Simulation summary

Interstitial Ni in BN [F-43m] (charge +2, 2 unpaired electrons) was studied in r2SCAN meta-GGA, where its Ni–B distance to the 4 nearest B neighbors equals 1.80 Å and its Ni–N distance to the 6 nearest N neighbors equals 1.91 Å.